First-principles data

According to BLYP, AlAg8 [I4/mmm] (remark: doubtful) has a DOS within ~0.2 eV of EF of 0.307 states/eV per atom.
At the SOGGA level, Hf3Sc2In3 [Immm] shows a DOS within ~0.2 eV of EF of 0.753 states/eV per atom.
According to PBEsol, PdScAs2 [P4/nmm] has a DOS within ~0.2 eV of EF of 0.675 states/eV per atom, an isotropic shear modulus μ (Hill approximation) of 45.10 GPa, an isotropic Young's modulus in the Voigt–Reuss–Hill (VRH) scheme of 118.5 GPa, a second-order elastic constant C11 of 160.2 GPa, a second-order elastic constant C12 of 85.51 GPa and a second-order elastic constant C13 of 76.86 GPa.
At the SCAN+rVV10 level, ordered Mg0.5Zn1.5La [P4/mmm] (sheared by +3% between the [110] and [001] axes) shows a DOS within ~0.2 eV of EF of 0.759 states/eV per atom.
According to LDA, Ge5Si4C [Imm2] has a DOS within ~0.2 eV of EF of 0.096 states/eV per atom.
At the MS-PBEl level, Ir2PuSi2 [P4/nmm] (remark: not the ground state) shows a DOS within ~0.2 eV of EF of 2.097 states/eV per atom, a spin polarisation near the Fermi level of 77.82 % and a maximum spin magnetic moment on a single atom of 4.934 μ_B.
At the HSEsol level, ReRh3As4 [Pm] shows a DOS within ~0.2 eV of EF of 0.374 states/eV per atom.
At the LDA+SOC level, AlTi2 [Cmcm] shows a DOS within ~0.2 eV of EF of 0.958 states/eV per atom.
According to PBEsol, LuC2 [C2/c] (on the lattice of GdC2) has a DOS within ~0.2 eV of EF of 0.274 states/eV per atom.
At the PBEsol level, epsilon1-copper germanide ((001) plane strained biaxially by +2%) shows a DOS within ~0.2 eV of EF of 0.262 states/eV per atom, an energy relative to the unstrained structure of 5.013 meV atom⁻¹ and an avg. in-plane stress (+ = tension) of 3.413 GPa.
At the r²SCAN level, CuGe4Se3Te2 [I4mm] (external pressure of 3 GPa) shows a DOS within ~0.2 eV of EF of 0.345 states/eV per atom.
At the HSE06 level, Ni2CoTiGe2 [P4mm] shows a DOS within ~0.2 eV of EF of 0.295 states/eV per atom, a spin polarisation near the Fermi level of -26.32 % and a maximum spin magnetic moment on a single atom of 2.316 μ_B.